| Formula | System | Theory | Remark | net number of Ru atoms deposited per unit area per cycle at 100 °C [atoms/nm²] |
|---|---|---|---|---|
| thermal ALD Ru on Ru(10-15), pulse sequence Ru(Cp)2 → O3 | doses: 10 Pa for 2 s then 100 Pa for 10 s, with 5 s purges | a mean-field microkinetic model on optB88-vdW//rev-vdW-DF2 (worse than guessing on published processes) | this model missed its lab check; every site acts as a step edge in the model; the precursor already loosens a ligand as it lands; the model has no sink for the precursor's carbon, so any that stays limits growth; saturation is unsure, as dense layers rebuild the surface; no growth of Ru, with solid RuO2 favoured; that may be false, as this functional puts deposition too far uphill | 0.00 |